Calculated properties

Crystal & Space group & Theory & Result \\
\hline
Ca2Mg2Zn & Cmc21 & r²SCAN & average net Bader charge per Ca atom 1.22 e; average net Bader charge per Mg atom 0.17 e; average net Bader charge per Zn atom -2.77 e \\
Pd$_{2}$InSb & No. 187 & HSE & bandgap calculated with spin–orbit coupling (SOC) 0.00 eV \\
Ba$_{2}$SnGeN & No. 11 & r2SCAN+rVV10 & theoretical energy gap 0.0 eV \\
Ba2AgS2I2 & I4/mmm & r2SCAN+rVV10 & NN Ag–S separation 2.46 angstrom; NN Ba–S separation 3.22 angstrom; NN Ag–I separation 3.37 angstrom \\
C$_{6}$H$_{7}$N$_{3}$OS & No. 2 & r2SCAN+rVV10 & average net Bader charge per C atom 0.36 e; average net Bader charge per H atom 0.31 e; average net Bader charge per O atom -1.27 e; average net Bader charge per N atom -1.00 e; average net Bader charge per S atom -0.08 e \\
Cu2RuGa & P4/mmm & r²SCAN & V$_{zz}$(Cu) 4.86 ×10²¹ V/m²; Cu-site field-gradient asymmetry parameter 0.74; magnitude of C$_{Q}$(Cu) 25.8 MHz; highest Cu NQR frequency 14.0 MHz; V$_{zz}$(Ru) -8.86 ×10²¹ V/m²; Ru-site field-gradient asymmetry parameter 0.00 \\
Ba2TeO5 & C2/c & r²SCAN & average volume per atom 16 Å³/atom \\
BaSrMnCu$_{2}$As$_{2}$O$_{2}$ & No. 107 & r²SCAN & average volume per atom 17 Å³/atom \\